DFT results

Task: estimate the GAM result for rhombohedral TbOF.
Answer: net magnetization 2.00 μ_B/atom

Q: What does GGA-PBEsol give for KNaMnH6 (space group P4_2/mmc, tetragonal)?
A: The net magnetization is 0.33 μ_B/atom.

Task: estimate the HSE result for MnPt4Zn (space group P4/mmm, tetragonal) (remark: not the ground state).
Answer: net magnetization 0.78 μ_B/atom

Q: What does GGA-PBEsol give for CoPd4In3 (space group P2/m, monoclinic) (+0.8% biaxial strain in the (001) plane)?
A: The net magnetization is 0.00 μ_B/atom.

Task: estimate the GGA-PBEsol result for CuCo2Sn2 (space group Pmma, orthorhombic).
Answer: net magnetization 0.11 μ_B/atom

Task: estimate the HSE result for WRhCoCu (space group F-43m, cubic) (remark: doubtful).
Answer: net magnetization 0.27 μ_B/atom

Q: What does PBEsol+SOC give for V2TeSe6 (space group P-31m, trigonal)?
A: The net magnetization is 0.23 μ_B/atom.

Q: What does r2SCAN+rVV10 give for calcite-type FeBO3 (space group R-3c) (+2% uniaxial strain along [0001], other dimensions held)?
A: The net magnetization is 0.00 μ_B/atom.